[DFT (r2SCAN)] Hf2GaC [P63/mmc, hexagonal]: density of states within about 0.2 eV of the Fermi level = 0.271 states/eV per atom
[WC] Fe3CoNi, thin (11-20)-oriented layer, approximately 7 Å thick, with Mn on the outermost Fe sites: density of states within about 0.2 eV of the Fermi level = 0.942 states/eV per atom, spin polarisation near the Fermi level = -57.17 %, largest spin moment on one atom = 3.937 μB
[DFT (r2SCAN)] VMoAs4(010) surface [Cm, monoclinic], 6.5 Å thin film: density of states within about 0.2 eV of the Fermi level = 0.377 states/eV per atom
[DFT (r2SCAN)] YHf2Zr3N6(100) surface [C2/m, monoclinic], 20.6 Å thin film: density of states within about 0.2 eV of the Fermi level = 0.298 states/eV per atom
[DFT (r2SCAN)] MoPd3 [R-3m], (11-20) surface, 5.5 Å film: density of states within about 0.2 eV of the Fermi level = 0.898 states/eV per atom
[r²SCAN+SOC] Pd2AsTe [P-6m2], (11-20) surface, 4.0 Å film (remark: doubtful): density of states within about 0.2 eV of the Fermi level = 0.726 states/eV per atom
[TM] LaIr2SnSb [P4/nmm, tetragonal]: density of states within about 0.2 eV of the Fermi level = 0.604 states/eV per atom
[hybrid DFT (HSE06)] ZrPd2Cu(100) surface [I4/mmm, tetragonal], 3.9 Å thin film (remark: doubtful): density of states within about 0.2 eV of the Fermi level = 0.764 states/eV per atom
[DFT (LDA)] Nb2Co2In(100) surface [P4/mbm, tetragonal], 10.5 Å thin film: density of states within about 0.2 eV of the Fermi level = 0.939 states/eV per atom
[hybrid DFT (HSE06)] Ca3Cu4Ga4(001) surface [I-43m, cubic], 11.1 Å thin film: density of states within about 0.2 eV of the Fermi level = 0.507 states/eV per atom
[DFT (r2SCAN)] L12 Pt3Sn [Pm-3m]: density of states within about 0.2 eV of the Fermi level = 0.291 states/eV per atom, mean Fermi velocity = 3.206 10⁵ m/s
[HISS] CoPt2Ni2Si4 [P3m1, trigonal]: density of states within about 0.2 eV of the Fermi level = 0.293 states/eV per atom
[DFT-PBEsol] ZrIrP(100) surface [Pnma, orthorhombic], 13.0 Å thin film: density of states within about 0.2 eV of the Fermi level = 0.388 states/eV per atom
[DFT-PBEsol] Ti4TaRu5 [P4/mmm], (110) surface, 4.3 Å film (remark: doubtful): density of states within about 0.2 eV of the Fermi level = 0.650 states/eV per atom
[DFT (r2SCAN)] V3Cr2Ru [P4/mmm], (101) surface, 8.3 Å film: density of states within about 0.2 eV of the Fermi level = 0.805 states/eV per atom
[DFT-PBEsol] CrCu8 [I4/mmm, tetragonal]: density of states within about 0.2 eV of the Fermi level = 0.412 states/eV per atom, spin polarisation near the Fermi level = 0.87 %, largest spin moment on one atom = 3.172 μB
[HSEsol] LaAg2Al2(100) surface [P4/nmm, tetragonal], 6.6 Å thin film: density of states within about 0.2 eV of the Fermi level = 0.605 states/eV per atom
[r²SCAN+SOC] Ba2Zn2SiSn [P-6m2, hexagonal]: density of states within about 0.2 eV of the Fermi level = 0.241 states/eV per atom
[HSE12s] V4CrMn [P4/mmm, tetragonal]: density of states within about 0.2 eV of the Fermi level = 0.597 states/eV per atom
[DFT (r2SCAN)] Sc2NbZn [P4/mmm, tetragonal]: density of states within about 0.2 eV of the Fermi level = 0.823 states/eV per atom, mean Fermi velocity = 3.113 10⁵ m/s
[r²SCAN+rVV10] MgLaPdAg [R3m], (11-20) surface, 7.0 Å film: density of states within about 0.2 eV of the Fermi level = 0.469 states/eV per atom
[DFT (r2SCAN)] Ta5Rh4Pt(101) surface [P4/mmm, tetragonal], 5.6 Å thin film: density of states within about 0.2 eV of the Fermi level = 1.023 states/eV per atom
[HSE03] ScAu3(100) surface [Pmmn, orthorhombic], 7.2 Å thin film: density of states within about 0.2 eV of the Fermi level = 0.316 states/eV per atom
[OFR2] TaRu2Fe [Fm-3m, cubic]: density of states within about 0.2 eV of the Fermi level = 0.477 states/eV per atom, mean Fermi velocity = 3.755 10⁵ m/s, spin polarisation near the Fermi level = -30.85 %, largest spin moment on one atom = 3.230 μB
[r²SCAN+SOC] Zr2TiZn3 [P4/mmm], (101) surface, 6.1 Å film: density of states within about 0.2 eV of the Fermi level = 1.246 states/eV per atom
[DFT (r2SCAN)] V5Cr3, (110) film, about 8 Å thick: density of states within about 0.2 eV of the Fermi level = 1.028 states/eV per atom
[DFT-PBEsol] FeCo4Ni3 [R3m, rhombohedral]: density of states within about 0.2 eV of the Fermi level = 1.078 states/eV per atom, spin polarisation near the Fermi level = -64.99 %, largest spin moment on one atom = 2.354 μB
[HISS] Ni3CuAl2(101) surface [P4/mmm, tetragonal], 8.2 Å thin film: density of states within about 0.2 eV of the Fermi level = 0.290 states/eV per atom
[hybrid DFT (HSE06)] Ti3Cu2O(001) surface [P4132, cubic], 5.0 Å thin film: density of states within about 0.2 eV of the Fermi level = 0.448 states/eV per atom
[DFT (LDA)] WIr, thin (110)-oriented layer, approximately 8 Å thick, with Al on the outermost Ir sites: density of states within about 0.2 eV of the Fermi level = 0.741 states/eV per atom
[DFT-PBEsol] LaPtGe2 [Cmcm], (001) surface, 11.0 Å film: density of states within about 0.2 eV of the Fermi level = 0.561 states/eV per atom
[DFT (r2SCAN)] Zr3NbN4(11-20) surface [R-3m, rhombohedral], 6.4 Å thin film: density of states within about 0.2 eV of the Fermi level = 0.488 states/eV per atom